Within PET-MAD-S 1.6 (machine-learned potential), hcp Sn [P63/mmc] is found to have a ΔE with respect to the β-tin structure of 111.7 meV per atom.